DFT results

[r2SCAN+U] La₄Cu₂ZnMoO₁₂ in C2/m: average partial charge on lanthanum by Bader partitioning = 2.20 e, average partial charge on copper by Bader partitioning = 1.11 e, average partial charge on zinc by Bader partitioning = 1.27 e, average partial charge on molybdenum by Bader partitioning = 2.79 e, average partial charge on oxygen by Bader partitioning = -1.26 e
[r²SCAN] CuFeCrS₄ in P4₁22: largest spin magnetic moment in an atom-centered sphere = 2.64 Bohr magnetons, avg. spin splitting (VBM − 1 eV to VBM) = 0.028 eV, splitting between spin-up and spin-down bands averaged over the bottom 1 eV of empty states = 0.016 eV, maximum spin polarisation of the current = 6 %, energy difference E_non-AM − E_AM between the most stable non-altermagnetic and altermagnetic orders = 0.5 meV per magnetic atom
[r²SCAN] Ag₂MnAlS₄ in I4̄: elastic stiffness constant C11 = 76.8 GPa, elastic stiffness constant C12 = 63.6 GPa, elastic stiffness constant C13 = 58.7 GPa, elastic stiffness constant C33 = 77.3 GPa, elastic stiffness constant C44 = 18.2 GPa, elastic stiffness constant C66 = 21.9 GPa
[r²SCAN] Y2RhB6 in Pbam: formation energy per atom = -0.68 eV/atom
[r²SCAN] Ru2HfSb in P4/mmm: N(E_F) = 0.36 per eV per atom
[r²SCAN] ScPd₂Ga in P6₃/mmc: absorption cross section per unit volume of a small sphere in water from 400 to 700 nm = 19 μm²/μm³, absorption cross section per unit volume of a small sphere in water from 700 to 1350 nm = 6.5 μm²/μm³
[r²SCAN] Ti₃Ni₂Al₃ in P6̄2m: perceptual lightness L* = 81, a* coordinate in CIELAB color space = 1, CIE 1976 b* coordinate = 3, C* = 4
[r²SCAN] PtAlIrO₆ in P3̄1c: O 2p orbital occupancy per atom = 4.9, occupied O 2p band centre relative to E_F = -4.55 eV
[r²SCAN] W2Ni21B6 in Fm-3m: bare Drude plasma energy = 2.33 eV, first (lowest) plasmon energy = 22.12 eV, −ε′/ε″ (633 nm) = 0.14, solar energy absorption of an opaque layer = 39 %, luminous transmittance T_lum for a 10 nm thin film = 21 %, avg. Im ε_inter for λ from 800 to 2500 nm = 48
[r2SCAN+rVV10] C13H9FO3 in P-1: average partial charge on carbon by Bader partitioning = 0.23 e, average partial charge on hydrogen by Bader partitioning = 0.15 e, average partial charge on oxygen by Bader partitioning = -1.23 e, average partial charge on fluorine by Bader partitioning = -0.70 e
[r2SCAN+rVV10] C₃H₄BrN₃O₃Pb in Pna2₁: Pb 6s orbital occupancy per atom = 1.9, centroid of the occupied Pb 6s PDOS (E_VBM = 0) = -5.44 eV, Pb 6p orbital occupancy per atom = 1.0, centroid of the occupied Pb 6p PDOS (E_VBM = 0) = -2.99 eV, C 2p orbital occupancy per atom = 2.1, centroid of the occupied C 2p PDOS (E_VBM = 0) = -5.98 eV
[r²SCAN] SrMg₂Ir₂ in I4/mmm, 193Ir Mössbauer parameters: isomer shift at Ir nuclei with respect to a metallic Ir absorber = 1.98 mm/s